Calculated properties

1. V2Mn3O8 (space group P4332): HSE06 hybrid DFT theoretical direct band gap 3.39 eV, volumetric mass density 4.23 g/cc, energy above the convex hull of competing phases 9 meV/atom